We ran r2SCAN on GaY3O6 (space group #36) and found that its crystallographic density Dx is 5.42 g cm⁻³, its signed distance to the hull of all other phases (positive above) is 1 meV/atom and its cohesion energy is 6.67 eV/atom.
We ran r2SCAN on Al2Sc (space group #141) and found that its crystallographic density Dx is 3.04 g cm⁻³, its signed distance to the hull of all other phases (positive above) is 81 meV/atom, its cohesion energy is 4.19 eV/atom and its electronic density of states at the Fermi level N(EF) is 0.65 per eV per atom. When Al2Sc (Fd-3m) is measured, the density is 3.017 g/cm³ (X-ray density).
When AlMgY3 (space group #63) is calculated with r2SCAN, the crystallographic density Dx is 3.92 g cm⁻³, the signed distance to the hull of all other phases (positive above) is 13 meV/atom, the cohesion energy is 3.77 eV/atom and the electronic density of states at the Fermi level N(EF) is 0.58 per eV per atom.
When SrY2O4 (space group Pnma) is calculated with r2SCAN, the crystallographic density Dx is 5.34 g cm⁻³, the signed distance to the hull of all other phases (positive above) is -11 meV/atom and the cohesion energy is 6.67 eV/atom. Experiment gives it a density of 5.28 g/cm³ (polycrystal, 298 K, 98.8% dense, geometric measurement).
We ran r2SCAN+U on VNb4O12 (space group #1) and found that its crystallographic density Dx is 4.75 g cm⁻³ and its signed distance to the hull of all other phases (positive above) is 49 meV/atom.
When Hg2PmTe (space group #63) is calculated with r2SCAN+rVV10, the crystallographic density Dx is 10.35 g cm⁻³, the signed distance to the hull of all other phases (positive above) is -18 meV/atom and the electronic density of states at the Fermi level N(EF) is 0.49 per eV per atom.
We ran r2SCAN on Al2KGe2 (space group #139) and found that its crystallographic density Dx is 3.26 g cm⁻³, its signed distance to the hull of all other phases (positive above) is 9 meV/atom, its cohesion energy is 3.33 eV/atom and its electronic density of states at the Fermi level N(EF) is 0.33 per eV per atom.
When double perovskite IrCaBa2O6 is calculated with r2SCAN, the crystallographic density Dx is 6.83 g cm⁻³, the signed distance to the hull of all other phases (positive above) is -97 meV/atom and the cohesion energy is 5.41 eV/atom.
We ran r2SCAN on MnCrSb2 (space group #164) and found that its crystallographic density Dx is 6.71 g cm⁻³, its signed distance to the hull of all other phases (positive above) is 5 meV/atom, its cohesion energy is 3.14 eV/atom and its electronic density of states at the Fermi level N(EF) is 0.36 per eV per atom.
We ran r2SCAN on CuMg3O4 (space group I4/mcm) and found that its crystallographic density Dx is 4.46 g cm⁻³, its signed distance to the hull of all other phases (positive above) is 21 meV/atom and its cohesion energy is 4.95 eV/atom.
We ran r2SCAN on ZnCr5Se8 (space group C2/m) and found that its crystallographic density Dx is 5.66 g cm⁻³, its signed distance to the hull of all other phases (positive above) is 55 meV/atom, its cohesion energy is 3.59 eV/atom and its electronic density of states at the Fermi level N(EF) is 0.16 per eV per atom.
We ran r2SCAN on Ru2Tm3Ge3 (space group #63) and found that its crystallographic density Dx is 9.99 g cm⁻³, its signed distance to the hull of all other phases (positive above) is -13 meV/atom and its electronic density of states at the Fermi level N(EF) is 0.35 per eV per atom.
When Zn3Hf2 (space group #139) is calculated with r2SCAN, the crystallographic density Dx is 10.86 g cm⁻³, the signed distance to the hull of all other phases (positive above) is 91 meV/atom, the cohesion energy is 3.61 eV/atom and the electronic density of states at the Fermi level N(EF) is 0.61 per eV per atom.
We ran r2SCAN+rVV10 on Ge2TeS2 (space group #9) and found that its crystallographic density Dx is 3.44 g cm⁻³, its signed distance to the hull of all other phases (positive above) is 159 meV/atom and its cohesion energy is 3.46 eV/atom.
When La2Sr2O5 (space group #63) is calculated with r2SCAN, the crystallographic density Dx is 5.62 g cm⁻³, the signed distance to the hull of all other phases (positive above) is 57 meV/atom and the cohesion energy is 6.16 eV/atom.
We ran r2SCAN on Pb3NiLu5 (space group #193) and found that its crystallographic density Dx is 11.48 g cm⁻³, its signed distance to the hull of all other phases (positive above) is 12 meV/atom, its cohesion energy is 4.42 eV/atom and its electronic density of states at the Fermi level N(EF) is 0.65 per eV per atom.